{"compound": "Fe3Ge", "space_group": "#221", "method": "PBE", "formation energy [eV per atom]": -0.10}
{"compound": "ReMoSe4", "space_group": "#187", "method": "PW91", "remark": "doubtful: it includes the strain energy of another functional's geometry", "formation energy [eV per atom]": -0.38}
{"compound": "ZrW2TiSi4", "space_group": "#25", "method": "SevenNet-l3i5 (machine-learned potential)", "formation energy [eV per atom]": -0.32}
{"compound": "NbVLi2O6", "space_group": "#225", "method": "WC", "remark": "doubtful: it includes the strain energy of another functional's geometry", "formation energy [eV per atom]": -2.30}
{"compound": "TiW3S7Se", "space_group": "#156", "method": "PBEsol", "remark": "doubtful: it includes the strain energy of another functional's geometry", "formation energy [eV per atom]": -0.98}
{"compound": "ZrSiC2", "space_group": "#160", "method": "PBE", "formation energy [eV per atom]": 0.00}
{"compound": "ReNbS2Se2", "space_group": "#187", "method": "PBE+D3(BJ)", "formation energy [eV per atom]": -0.61}
{"compound": "Ta2Se3Te", "space_group": "#156", "method": "rSCAN", "remark": "doubtful: it includes the strain energy of another functional's geometry", "formation energy [eV per atom]": -0.77}